Simulation summary

The (131) face of monoclinic Sc₆Sb₅Se (space group C2/m) (Sc₆Sb₅Se-terminated, with Sc₆Sb₅Se beneath) was studied in r²SCAN, where its surface energy equals 0.54 J/m².
Within r²SCAN+rVV10, the (001) face of monoclinic CrPSe₃S (space group C2/m) (terminated by 2 Se, with Se beneath) is found to have a surface energy of 0.15 J/m².
Within r²SCAN+rVV10, the (011̄) face of triclinic H₅As₃O₁₀ (space group P1̄) (terminated by a half-occupied layer of H, with H and O beneath) is found to have a surface energy of 0.28 J/m².
Within r²SCAN, the (111) face of cubic YRuGa₃ intermetallic (space group Pm3̄m) (terminated by a half-occupied layer of Y, with 3 Ga beneath) is found to have a surface energy of 1.56 J/m².